Calculated properties

| compound | symmetry | theory | average electron effective mass [m0] |
|---|---|---|---|
| sodium barium yttrium chloride (NaBaYCl6) | P-31c | r2SCAN+rVV10 | 3.90 |
| RbKAgP | P21/m | r2SCAN+rVV10 | 0.40 |
| potassium erbium tin iodide (KErSnI6) | P312 | r2SCAN+rVV10 | 2.60 |
| potassium cerium cobalt oxide (K2Ce2CoO6) | C2/m | r2SCAN+U | 25.00 |